Calculated properties

B2PN in Cm was studied in SevenNet-0+D3(BJ) (machine-learned potential), where its arithmetic mean of the Voigt and Reuss shear moduli equals 84.88 GPa, its aggregate Young's modulus Y (VRH) equals 214.2 GPa, its highest Gamma-point phonon wavenumber of the calculated cell equals 972.5 cm⁻¹, its BN–BP mixing energy (P63mc endmembers as reference) equals 527.2 meV per atom, its VRH Poisson's ratio equals 0.262 and its theoretical Vickers hardness (Hv, empirical model) equals 12.82 GPa.

Within SevenNet-l3i5 (machine-learned potential), Al5GaPN5 in Cm is found to have an arithmetic mean of the Voigt and Reuss shear moduli of 76.18 GPa, an aggregate Young's modulus Y (VRH) of 197.2 GPa, a highest Gamma-point phonon wavenumber of the calculated cell of 669.0 cm⁻¹, a Ga6PN5–Al6PN5 mixing energy (Cm endmembers as reference) of -1.675 meV per atom, a VRH Poisson's ratio of 0.294 and a theoretical Vickers hardness (Hv, empirical model) of 11.50 GPa.

Within PET-OMAD-S (machine-learned potential), In4P3N in P-43m is found to have an arithmetic mean of the Voigt and Reuss shear moduli of 35.75 GPa, an aggregate Young's modulus Y (VRH) of 92.81 GPa, an InP–InN mixing energy (F-43m endmembers as reference) of 84.55 meV per atom, a VRH Poisson's ratio of 0.298, a theoretical Vickers hardness (Hv, empirical model) of 5.399 GPa and a polycrystalline longitudinal elastic wave velocity vl of 4.888 km s⁻¹.

Within Stillinger-Weber (force field), Cd4Zn2TeS5 in C2 is found to have an arithmetic mean of the Voigt and Reuss shear moduli of 36.90 GPa, an aggregate Young's modulus Y (VRH) of 93.32 GPa, a highest Gamma-point phonon wavenumber of the calculated cell of 430.4 cm⁻¹, a Cd2ZnTe3–Cd2ZnS3 mixing energy (C2 endmembers as reference) of 18.57 meV per atom, a VRH Poisson's ratio of 0.264 and a polycrystalline longitudinal elastic wave velocity vl of 4.848 km s⁻¹.

Mg3Se2S in Cmc21 was studied in PET-MAD-S 1.6 (machine-learned potential), where its arithmetic mean of the Voigt and Reuss shear moduli equals 17.82 GPa, its aggregate Young's modulus Y (VRH) equals 47.85 GPa, its highest Gamma-point phonon wavenumber of the calculated cell equals 334.6 cm⁻¹, its MgSe–MgS mixing energy (P63mc endmembers as reference) equals 1.574 meV per atom, its VRH Poisson's ratio equals 0.342 and its polycrystalline longitudinal elastic wave velocity vl equals 5.065 km s⁻¹.

Cs2CdHgCl6 in Fm-3m was studied in PET-MAD-S 1.6 (machine-learned potential), where its arithmetic mean of the Voigt and Reuss shear moduli equals 11.93 GPa, its aggregate Young's modulus Y (VRH) equals 31.95 GPa, its highest Gamma-point phonon wavenumber of the calculated cell equals 278.6 cm⁻¹, its VRH Poisson's ratio equals 0.339, its polycrystalline longitudinal elastic wave velocity vl equals 3.324 km s⁻¹ and its vt (polycrystal) equals 1.641 km s⁻¹.

Within SevenNet-l3i5 (machine-learned potential), Th2AsPTe2 in P-4m2 is found to have an arithmetic mean of the Voigt and Reuss shear moduli of 23.32 GPa, an aggregate Young's modulus Y (VRH) of 63.12 GPa, a ThAsTe–ThPTe mixing energy (P4/nmm endmembers as reference) of -1.916 meV per atom, a VRH Poisson's ratio of 0.354, a polycrystalline longitudinal elastic wave velocity vl of 3.490 km s⁻¹ and a vt (polycrystal) of 1.661 km s⁻¹.

Sn5GeN8 in Pm was studied in SevenNet-l3i5 (machine-learned potential), where its arithmetic mean of the Voigt and Reuss shear moduli equals 34.80 GPa, its aggregate Young's modulus Y (VRH) equals 90.44 GPa and its highest Gamma-point phonon wavenumber of the calculated cell equals 751.1 cm⁻¹.

Within PET-MAD-S 1.6 (machine-learned potential), In2GaAl2As5 in R3m is found to have an arithmetic mean of the Voigt and Reuss shear moduli of 32.70 GPa, an aggregate Young's modulus Y (VRH) of 83.49 GPa, a VRH Poisson's ratio of 0.277, a theoretical Vickers hardness (Hv, empirical model) of 4.938 GPa, a polycrystalline longitudinal elastic wave velocity vl of 4.684 km s⁻¹ and a vt (polycrystal) of 2.603 km s⁻¹.

Hf4ZrSe10 in P-3m1 was studied in PET-OMat-S+D3(BJ) (machine-learned potential), where its arithmetic mean of the Voigt and Reuss shear moduli equals 28.80 GPa, its aggregate Young's modulus Y (VRH) equals 69.72 GPa, its c11 equals 121.0 GPa, its c12 equals 26.73 GPa, its c13 equals 12.11 GPa and its c33 equals 51.81 GPa.

Within PET-MAD-S 1.6 (machine-learned potential), Al5Sb2As3 in Cm is found to have an arithmetic mean of the Voigt and Reuss shear moduli of 34.56 GPa, an aggregate Young's modulus Y (VRH) of 86.83 GPa, a highest Gamma-point phonon wavenumber of the calculated cell of 358.3 cm⁻¹, a VRH Poisson's ratio of 0.256, a theoretical Vickers hardness (Hv, empirical model) of 5.219 GPa and a polycrystalline longitudinal elastic wave velocity vl of 5.171 km s⁻¹.

ScCu3In2O6 in C2/m was studied in SevenNet-0 (machine-learned potential), where its arithmetic mean of the Voigt and Reuss shear moduli equals 29.62 GPa and its aggregate Young's modulus Y (VRH) equals 82.53 GPa.

Within PET-MAD-S 1.6 (machine-learned potential), Li4Mg3Cd in R-3m is found to have an arithmetic mean of the Voigt and Reuss shear moduli of 14.03 GPa, an aggregate Young's modulus Y (VRH) of 36.25 GPa, a c11 of 60.04 GPa, a c12 of 17.10 GPa, a c13 of 9.60 GPa and a c33 of 68.39 GPa.

Within PET-MAD-S 1.6 (machine-learned potential), SrCaH4 in Pmc2_1 is found to have an arithmetic mean of the Voigt and Reuss shear moduli of 32.17 GPa, an aggregate Young's modulus Y (VRH) of 77.03 GPa, a VRH Poisson's ratio of 0.197, a polycrystalline longitudinal elastic wave velocity vl of 5.578 km s⁻¹, a vt (polycrystal) of 3.426 km s⁻¹ and an elastic-constant Debye temperature TD of 475.1 K.

HfCoNiSi2 in I-4m2 was studied in SevenNet-l3i5 (machine-learned potential), where its arithmetic mean of the Voigt and Reuss shear moduli equals 52.25 GPa, its aggregate Young's modulus Y (VRH) equals 144.2 GPa, its c11 equals 235.8 GPa, its c12 equals 185.4 GPa, its c13 equals 168.1 GPa and its c33 equals 287.1 GPa.

Within PET-MAD-S 1.6 (machine-learned potential), Ta3Nb2C5 in R-3m is found to have an arithmetic mean of the Voigt and Reuss shear moduli of 132.0 GPa, an aggregate Young's modulus Y (VRH) of 333.7 GPa, a c11 of 404.9 GPa, a c12 of 123.5 GPa, a c13 of 179.0 GPa and a c33 of 345.6 GPa.